Computed values

[DD-PBE0 on HSE06 geometries] α-Al₂O₃ in R3̄c, La atom occupying an Al lattice site neighboring an O self-interstitial, charge +2, spin 1, about C1 symmetry, nucleus: Al with 5 O at 1.78 to 2.02 Å, 2.26 Å from the atom with the most spin: e²qQ/h of ²⁷Al = -8.66 MHz, spin-up minus spin-down electron count in the atom's Voronoi cell = -0.007 electrons
[DD-PBE0 on HSE06 geometries] wurtzite AlN in P63mc, Mg on Al's site next to Zn on Al's site, charge +1, spin 3/2, about C1 symmetry, nucleus: Al with 4 N at 1.87 to 1.91 Å, 1.91 Å from the atom with the most spin, mean of 2 alike (remark: the ground state is unsure): e²qQ/h of ²⁷Al = 5.47 MHz, spin-up minus spin-down electron count in the atom's Voronoi cell = -0.004 electrons